DFT results

When the reaction [C2H3O2]* + MoOF4 → F* + [C2H3O2]MoOF3 at a full inhibitor layer of acetic acid (bound by AcOH + OH* → C2H3O2* + H2O; 3.4 per nm²), less one molecule per cell, on amorphous SiO2 with 4.1 OH per nm² (1.45 nm² cell, gas at 10 Pa) is calculated with transition-state theory on rev-vdW-DF2//r²SCAN+rVV10 (remark: not checked against measurements; from a constrained structure, not a true saddle; one patch of a glass that a learned potential made; the slab has a lower form; with estimated vibrations), the log10 of the net rate per site in s⁻¹ at 250 °C, ignoring competing reactions is 1.1, the log10 of the net rate per site in s⁻¹ at 400 °C, ignoring competing reactions is 0.7 and the log10 of the net rate per site in s⁻¹ at 550 °C, ignoring competing reactions is 0.4.
We ran transition-state theory on HSE06-D3(BJ)//r²SCAN+rVV10 on the reaction HfCp(NMe2)3 → Hf(C5H5)(NMe2)2* + NMe2* (opening one of the surface's Si-N bonds; HfCp(NMe2)3 = (cyclopentadienyl)tris(dimethylamido)hafnium) on amorphous Si3N4 with 4.3 F and 4.3 NH per nm² (1.16 nm² cell, gas at 10 Pa) (remark: r2SCAN+rVV10 missed its lab check on sticking probabilities; a higher saddle may lie on the way; crowded by its periodic images; its edge-sharing tetrahedra may be unusually reactive; one patch of a glass that a learned potential made; the adsorbed molecule has a nearly broken bond; the product can fall back, so it assumes a further step that takes 1 s; the saddle covers only part of the step; the slab has a lower form; with estimated vibrations) and found that its log10 of the net rate per site in s⁻¹ at 150 °C, ignoring competing reactions is -5.6, its log10 of the net rate per site in s⁻¹ at 250 °C, ignoring competing reactions is -8.2, its log10 of the net rate per site in s⁻¹ at 350 °C, ignoring competing reactions is -9.9 and its log10 of the net rate per site in s⁻¹ at 450 °C, ignoring competing reactions is -11.2.